crystal & symmetry & system & functional & remark & result \\
\hline
tungsten disilicide & #139 & free-standing wire, 0.44 nm across and running along [001],, 9 atoms per unit cell, composition W$_{3}$Si$_{6}$, T = 300 K, transport along the wire axis & RPBE on rescaled r2SCAN geometries & not checked against measurements; partly reconstructed from the ideal cut & conductance in the ballistic limit 1.52 G₀; conductance per unit cross-section in the ballistic limit 0.744 ×10¹⁵ S/m²; ballistic conductance per area normalized to the bulk value 5.22; CRTA conductivity divided by the bulk value at identical τ 4.38; majority-spin fraction of the ballistic conductance 33 % \\
tantalum phosphide & #109 & free-standing wire, 0.41 nm across and running along [110],, 4 atoms per unit cell, composition Ta$_{2}$P$_{2}$, T = 300 K, transport along the wire axis & r²SCAN & not checked against measurements; magnetic here, unlike the bulk, perhaps spuriously & conductance in the ballistic limit 2.00 G₀; conductance per unit cross-section in the ballistic limit 1.16 ×10¹⁵ S/m²; ballistic conductance per area normalized to the bulk value 21.4; CRTA conductivity divided by the bulk value at identical τ 31.3; relative contribution of the higher-conductance spin channel to the ballistic conductance 50 % \\
dimolybdenum nitride & #141 & free-standing wire, 0.8 nm across and running along [100],, 18 atoms per unit cell, composition Mo$_{12}$N$_{6}$, T = 300 K, transport along the wire axis & r²SCAN & not checked against measurements; partly reconstructed from the ideal cut & conductance in the ballistic limit 4.31 G₀; conductance per unit cross-section in the ballistic limit 0.660 ×10¹⁵ S/m²; ballistic conductance per area normalized to the bulk value 0.716; CRTA conductivity divided by the bulk value at identical τ 0.793 \\
cobalt aluminide & #221 & free-standing wire, 1.31 nm across and running along [110],, 48 atoms per unit cell, composition Al$_{24}$Co$_{24}$, T = 300 K, transport along the wire axis & GGA-PBEsol & not checked against measurements; the k-mesh may miscount a channel & conductance in the ballistic limit 7.14 G₀; conductance per unit cross-section in the ballistic limit 0.409 ×10¹⁵ S/m²; ballistic conductance per area normalized to the bulk value 0.937; CRTA conductivity divided by the bulk value at identical τ 0.535; majority-spin fraction of the ballistic conductance 47 % \\
rhodium silicide & #62 & free-standing wire, 0.43 nm across and running along [100],, 6 atoms per unit cell, composition Rh$_{3}$Si$_{3}$, T = 300 K, transport along the wire axis & PBEsol on rescaled r2SCAN geometries & not checked against measurements; partly reconstructed from the ideal cut & conductance in the ballistic limit (Fermi energy shifted by -0.2 eV) 0.971 G₀; conductance in the ballistic limit (Fermi energy shifted by -0.1 eV) 0.998 G₀; conductance in the ballistic limit (Fermi energy shifted by +0.1 eV) 0.998 G₀; conductance in the ballistic limit (Fermi energy shifted by +0.2 eV) 0.914 G₀ \\
nickel monosilicide & #62 & free-standing wire, 0.47 nm across and running along [001],, 8 atoms per unit cell, composition Ni$_{4}$Si$_{4}$, T = 300 K, transport along the wire axis & PBEsol on rescaled r2SCAN geometries & not checked against measurements & conductance in the ballistic limit (Fermi energy shifted by -0.2 eV) 1.39 G₀; conductance in the ballistic limit (Fermi energy shifted by -0.1 eV) 2.21 G₀; conductance in the ballistic limit (Fermi energy shifted by +0.1 eV) 2.29 G₀; conductance in the ballistic limit (Fermi energy shifted by +0.2 eV) 1.83 G₀ \\
molybdenum & #229 & free-standing wire, 0.62 nm across and running along [100],, longitudinal transport at 300 K, 6 atoms per period & RPBE on rescaled r2SCAN geometries & not checked against measurements; very sensitive to the Fermi level & conductance in the ballistic limit (Fermi energy shifted by -0.2 eV) 6.43 G₀; conductance in the ballistic limit (Fermi energy shifted by -0.1 eV) 6.67 G₀; conductance in the ballistic limit (Fermi energy shifted by +0.1 eV) 2.88 G₀; conductance in the ballistic limit (Fermi energy shifted by +0.2 eV) 4.06 G₀ \\
molybdenum disilicide & #139 & free-standing wire, 0.95 nm across and running along [110],, 24 atoms per unit cell, composition Mo$_{8}$Si$_{16}$, T = 300 K, transport along the wire axis & PBEsol on rescaled r2SCAN geometries & not checked against measurements; partly reconstructed from the ideal cut; functionals differ widely on its moments; the k-mesh may miscount a channel & conductance in the ballistic limit (Fermi energy shifted by -0.2 eV) 2.55 G₀; conductance in the ballistic limit (Fermi energy shifted by -0.1 eV) 2.79 G₀; conductance in the ballistic limit (Fermi energy shifted by +0.1 eV) 4.06 G₀; conductance in the ballistic limit (Fermi energy shifted by +0.2 eV) 3.54 G₀ \\
MoP & P-6m2 & free-standing 0.63 nm diameter [10-10] nanowire, 12 atoms per repeat, as Mo6P6, 300 K, current along the wire & RPBE on rescaled r2SCAN geometries & not checked against measurements; partly reconstructed from the ideal cut & conductance in the ballistic limit 1.99 G₀; conductance per unit cross-section in the ballistic limit 0.493 ×10¹⁵ S/m²; ballistic conductance per area normalized to the bulk value 0.826; CRTA conductivity divided by the bulk value at identical τ 0.509 \\
niobium & #229 & free-standing wire, 0.45 nm across and running along [110],, longitudinal transport at 300 K, 4 atoms per period & PBEsol on rescaled r2SCAN geometries & not checked against measurements; the k-mesh may miscount a channel; run without spin, though it may be magnetic & conductance in the ballistic limit 5.78 G₀; conductance per unit cross-section in the ballistic limit 2.93 ×10¹⁵ S/m²; ballistic conductance per area normalized to the bulk value 1.53; CRTA conductivity divided by the bulk value at identical τ 1.31 \\
AlPt & #198 & free-standing wire, 0.61 nm across and running along [110],, 14 atoms per unit cell, composition Al$_{7}$Pt$_{7}$, T = 300 K, transport along the wire axis & PBEsol + non-self-consistent spin-orbit coupling on rescaled r2SCAN geometries & not checked against measurements; partly reconstructed from the ideal cut & conductance in the ballistic limit (Fermi energy shifted by -0.2 eV) 2.65 G₀; conductance in the ballistic limit (Fermi energy shifted by -0.1 eV) 2.24 G₀; conductance in the ballistic limit (Fermi energy shifted by +0.1 eV) 2.37 G₀; conductance in the ballistic limit (Fermi energy shifted by +0.2 eV) 3.04 G₀ \\
WC & P-6m2 & free-standing 0.46 nm diameter [10-10] nanowire, 8 atoms per repeat, as W4C4, 300 K, current along the wire & PBEsol + non-self-consistent spin-orbit coupling on rescaled r2SCAN geometries & not checked against measurements; partly reconstructed from the ideal cut; gapped, so only thermal carriers conduct and the value is very unsure & conductance in the ballistic limit 0.0012 G₀; conductance per unit cross-section in the ballistic limit 0.0006 ×10¹⁵ S/m²; ballistic conductance per area normalized to the bulk value 0.0019; CRTA conductivity divided by the bulk value at identical τ 0.0005 \\
gold & #225 & free-standing wire, 1.33 nm across and running along [110],, longitudinal transport at 300 K, 23 atoms per period & RPBE on rescaled r2SCAN geometries & not checked against measurements & conductance in the ballistic limit (Fermi energy shifted by -0.2 eV) 16.8 G₀; conductance in the ballistic limit (Fermi energy shifted by -0.1 eV) 17.0 G₀; conductance in the ballistic limit (Fermi energy shifted by +0.1 eV) 16.4 G₀; conductance in the ballistic limit (Fermi energy shifted by +0.2 eV) 16.6 G₀ \\
zirconium nitride & #225 & free-standing wire, 0.62 nm across and running along [111],, 20 atoms per unit cell, composition Zr$_{10}$N$_{10}$, T = 300 K, transport along the wire axis & RPBE on rescaled r2SCAN geometries & not checked against measurements & conductance in the ballistic limit (Fermi energy shifted by -0.2 eV) 0.749 G₀; conductance in the ballistic limit (Fermi energy shifted by -0.1 eV) 0.855 G₀; conductance in the ballistic limit (Fermi energy shifted by +0.1 eV) 1.19 G₀; conductance in the ballistic limit (Fermi energy shifted by +0.2 eV) 1.57 G₀ \\
tantalum & #229 & free-standing wire, 0.79 nm across and running along [100],, longitudinal transport at 300 K, 9 atoms per period & PBEsol + non-self-consistent spin-orbit coupling on rescaled r2SCAN geometries & not checked against measurements; functionals differ widely on its moments; its moments gain little, and may vanish with more k-points & conductance in the ballistic limit (Fermi energy shifted by -0.2 eV) 10.5 G₀; conductance in the ballistic limit (Fermi energy shifted by -0.1 eV) 10.5 G₀; conductance in the ballistic limit (Fermi energy shifted by +0.1 eV) 7.79 G₀; conductance in the ballistic limit (Fermi energy shifted by +0.2 eV) 6.11 G₀ \\
iridium & #225 & free-standing wire, 1.22 nm across and running along [111],, longitudinal transport at 300 K, 55 atoms per period & PBEsol on rescaled r2SCAN geometries & not checked against measurements & conductance in the ballistic limit (Fermi energy shifted by -0.2 eV) 11.2 G₀; conductance in the ballistic limit (Fermi energy shifted by -0.1 eV) 10.6 G₀; conductance in the ballistic limit (Fermi energy shifted by +0.1 eV) 8.05 G₀; conductance in the ballistic limit (Fermi energy shifted by +0.2 eV) 8.90 G₀ \\
CoSi & P213 & free-standing 0.59 nm diameter [111] nanowire, 20 atoms per repeat, as Co10Si10, 300 K, current along the wire & r²SCAN & not checked against measurements; a lower magnetic state may have been missed; magnetic here, unlike the bulk, perhaps spuriously & conductance in the ballistic limit (Fermi energy shifted by -0.2 eV) 2.09 G₀; conductance in the ballistic limit (Fermi energy shifted by -0.1 eV) 0.977 G₀; conductance in the ballistic limit (Fermi energy shifted by +0.1 eV) 0.920 G₀; conductance in the ballistic limit (Fermi energy shifted by +0.2 eV) 0.448 G₀ \\
titanium disilicide & #70 & free-standing wire, 0.81 nm across and running along [010],, a shortest and c longest, Ti$_{10}$Si$_{20}$ per period, 30 atoms in total, 300 K, current parallel to the wire & PBEsol on rescaled r2SCAN geometries & not checked against measurements; partly reconstructed from the ideal cut; functionals differ widely on its moments; very sensitive to the Fermi level & conductance in the ballistic limit 1.83 G₀; conductance per unit cross-section in the ballistic limit 0.281 ×10¹⁵ S/m²; ballistic conductance per area normalized to the bulk value 0.470; CRTA conductivity divided by the bulk value at identical τ 0.142; majority-spin fraction of the ballistic conductance 54 % \\
tantalum arsenide & #109 & free-standing wire, 0.8 nm across and running along [110],, 14 atoms per unit cell, composition Ta$_{7}$As$_{7}$, T = 300 K, transport along the wire axis & PBEsol + non-self-consistent spin-orbit coupling on rescaled r2SCAN geometries & not checked against measurements; partly reconstructed from the ideal cut; very sensitive to the Fermi level & conductance in the ballistic limit (Fermi energy shifted by -0.2 eV) 1.53 G₀; conductance in the ballistic limit (Fermi energy shifted by -0.1 eV) 1.28 G₀; conductance in the ballistic limit (Fermi energy shifted by +0.1 eV) 2.14 G₀; conductance in the ballistic limit (Fermi energy shifted by +0.2 eV) 2.65 G₀ \\
aluminum & #225 & free-standing wire, 1.27 nm across and running along [111],, longitudinal transport at 300 K, 55 atoms per period & RPBE on rescaled r2SCAN geometries & not checked against measurements & conductance in the ballistic limit (Fermi energy shifted by -0.2 eV) 11.2 G₀; conductance in the ballistic limit (Fermi energy shifted by -0.1 eV) 11.2 G₀; conductance in the ballistic limit (Fermi energy shifted by +0.1 eV) 12.9 G₀; conductance in the ballistic limit (Fermi energy shifted by +0.2 eV) 15.2 G₀ \\
AlIr & #221 & free-standing wire, 0.8 nm across and running along [110],, 16 atoms per unit cell, composition Al$_{8}$Ir$_{8}$, T = 300 K, transport along the wire axis & RPBE on rescaled r2SCAN geometries & not checked against measurements & conductance in the ballistic limit 4.33 G₀; conductance per unit cross-section in the ballistic limit 0.646 ×10¹⁵ S/m²; ballistic conductance per area normalized to the bulk value 2.01; CRTA conductivity divided by the bulk value at identical τ 1.53 \\
titanium aluminide & #123 & free-standing wire, 0.45 nm across and running along [001],, indices of the four-atom cell, 4 atoms per repeat, as Al2Ti2, 300 K, current along the wire & PBEsol on rescaled r2SCAN geometries & not checked against measurements; very sensitive to the Fermi level & conductance in the ballistic limit (Fermi energy shifted by -0.2 eV) 1.92 G₀; conductance in the ballistic limit (Fermi energy shifted by -0.1 eV) 1.52 G₀; conductance in the ballistic limit (Fermi energy shifted by +0.1 eV) 2.91 G₀; conductance in the ballistic limit (Fermi energy shifted by +0.2 eV) 3.62 G₀ \\
niobium phosphide & #109 & free-standing wire, 0.61 nm across and running along [100],, 6 atoms per unit cell, composition Nb$_{3}$P$_{3}$, T = 300 K, transport along the wire axis & RPBE on rescaled r2SCAN geometries & not checked against measurements & conductance in the ballistic limit 4.98 G₀; conductance per unit cross-section in the ballistic limit 1.32 ×10¹⁵ S/m²; ballistic conductance per area normalized to the bulk value 21.4; CRTA conductivity divided by the bulk value at identical τ 24.5 \\
tungsten & #229 & free-standing wire, 0.47 nm across and running along [111],, longitudinal transport at 300 K, 3 atoms per period & PBEsol on rescaled r2SCAN geometries & not checked against measurements; functionals differ widely on its moments & conductance in the ballistic limit (Fermi energy shifted by -0.2 eV) 4.08 G₀; conductance in the ballistic limit (Fermi energy shifted by -0.1 eV) 6.53 G₀; conductance in the ballistic limit (Fermi energy shifted by +0.1 eV) 7.00 G₀; conductance in the ballistic limit (Fermi energy shifted by +0.2 eV) 6.98 G₀ \\
dinickel silicide & #62 & free-standing wire, 0.47 nm across and running along [010],, 6 atoms per unit cell, composition Ni$_{4}$Si$_{2}$, T = 300 K, transport along the wire axis & RPBE on rescaled r2SCAN geometries & not checked against measurements & conductance in the ballistic limit (Fermi energy shifted by -0.2 eV) 3.87 G₀; conductance in the ballistic limit (Fermi energy shifted by -0.1 eV) 3.99 G₀; conductance in the ballistic limit (Fermi energy shifted by +0.1 eV) 4.00 G₀; conductance in the ballistic limit (Fermi energy shifted by +0.2 eV) 4.00 G₀ \\
ruthenium monosilicide & #221 & free-standing wire, 0.43 nm across and running along [111],, 6 atoms per unit cell, composition Ru$_{3}$Si$_{3}$, T = 300 K, transport along the wire axis & RPBE on rescaled r2SCAN geometries & not checked against measurements & conductance in the ballistic limit 2.26 G₀; conductance per unit cross-section in the ballistic limit 1.17 ×10¹⁵ S/m²; ballistic conductance per area normalized to the bulk value 2.62; CRTA conductivity divided by the bulk value at identical τ 1.28; majority-spin fraction of the ballistic conductance 44 % \\
RhAl & Pm-3m & free-standing 1.84 nm diameter [100] nanowire, 60 atoms per repeat, as Al30Rh30, 300 K, current along the wire & r²SCAN & not checked against measurements & conductance in the ballistic limit 14.7 G₀; conductance per unit cross-section in the ballistic limit 0.429 ×10¹⁵ S/m²; ballistic conductance per area normalized to the bulk value 0.916; CRTA conductivity divided by the bulk value at identical τ 0.855 \\
CuAl2 & I4/mcm & free-standing 0.95 nm diameter [110] nanowire, 42 atoms per repeat, as Al28Cu14, 300 K, current along the wire & PBEsol on rescaled r2SCAN geometries & not checked against measurements & conductance in the ballistic limit 4.06 G₀; conductance per unit cross-section in the ballistic limit 0.440 ×10¹⁵ S/m²; ballistic conductance per area normalized to the bulk value 0.490; CRTA conductivity divided by the bulk value at identical τ 0.196 \\
cobalt disilicide & #225 & free-standing wire, 0.46 nm across and running along [110],, 5 atoms per unit cell, composition Co$_{2}$Si$_{3}$, T = 300 K, transport along the wire axis & RPBE on rescaled r2SCAN geometries & not checked against measurements; functionals differ widely on its moments & conductance in the ballistic limit 2.55 G₀; conductance per unit cross-section in the ballistic limit 1.16 ×10¹⁵ S/m²; ballistic conductance per area normalized to the bulk value 1.48; CRTA conductivity divided by the bulk value at identical τ 1.19; majority-spin fraction of the ballistic conductance 23 % \\
AlMo$_{3}$ & #223 & free-standing wire, 0.48 nm across and running along [100],, 6 atoms per unit cell, composition Al$_{2}$Mo$_{4}$, T = 300 K, transport along the wire axis & r²SCAN & not checked against measurements & conductance in the ballistic limit 3.98 G₀; conductance per unit cross-section in the ballistic limit 1.68 ×10¹⁵ S/m²; ballistic conductance per area normalized to the bulk value 2.92; CRTA conductivity divided by the bulk value at identical τ 4.83 \\
ruthenium & #194 & free-standing wire, 1.51 nm across and running along [2$\bar{1}$$\bar{1}$0],, longitudinal transport at 300 K, 36 atoms per period & r²SCAN & not checked against measurements; magnetic here, unlike the bulk, perhaps spuriously; functionals differ widely on its moments; its moments gain little, and may vanish with more k-points; the k-mesh may miscount a channel & conductance in the ballistic limit (Fermi energy shifted by -0.2 eV) 33.1 G₀; conductance in the ballistic limit (Fermi energy shifted by -0.1 eV) 33.4 G₀; conductance in the ballistic limit (Fermi energy shifted by +0.1 eV) 30.3 G₀; conductance in the ballistic limit (Fermi energy shifted by +0.2 eV) 28.5 G₀ \\
silver & #225 & free-standing wire, 0.48 nm across and running along [110],, longitudinal transport at 300 K, 3 atoms per period & RPBE on rescaled r2SCAN geometries & not checked against measurements & conductance in the ballistic limit 3.00 G₀; conductance per unit cross-section in the ballistic limit 1.24 ×10¹⁵ S/m²; ballistic conductance per area normalized to the bulk value 1.43; CRTA conductivity divided by the bulk value at identical τ 1.08 \\